AM05 predicts that V4C2SnPb (space group P-6m2) (remark: doubtful: it includes the strain energy of another functional's geometry) has an E_form of -0.32 eV/atom. LAK predicts that RuCu3Al6 (space group P3m1) (remark: doubtful: the cell isn't fully relaxed) has an E_form of -0.33 eV/atom.